First-principles data

Task: estimate the LDA result for an orthorhombic CaC2(001) slab [Cmcm, no. 63] (11.9 Å film).
Answer: work function 2.80 eV